Calculated properties

1. TaF_ads + H_ads -> Ta_ads + HF_ads on Al3Ta(110) (Al-terminated): rev-vdW-DF2 (remark: the saddle is only one stage's, and another may be higher; DFT didn't follow the whole path) TS Ta···F distance (bond cleavage) 3.70 angstrom, fluorine-hydrogen distance in the activated complex (bond being formed) 0.95 angstrom, magnitude of the TS imaginary frequency with the slab atoms held fixed 40 cm⁻¹, net Bader charge of the adsorbate at the transition state -0.49 e, ZPE correction to the forward barrier 0.06 eV
2. the reaction Ta(NH2)F3* + H* → Ta(NH2)F2* + HF* on N-terminated ε-TaN(10-11): rev-vdW-DF2 (remark: freeing the products takes more than this barrier; a reactant or product has no intact minimum) TS Ta···F distance (bond cleavage) 3.21 angstrom, fluorine-hydrogen distance in the activated complex (bond being formed) 0.99 angstrom, magnitude of the TS imaginary frequency with the slab atoms held fixed 38 cm⁻¹, net Bader charge of the adsorbate at the transition state -0.31 e, ZPE correction to the forward barrier 0.03 eV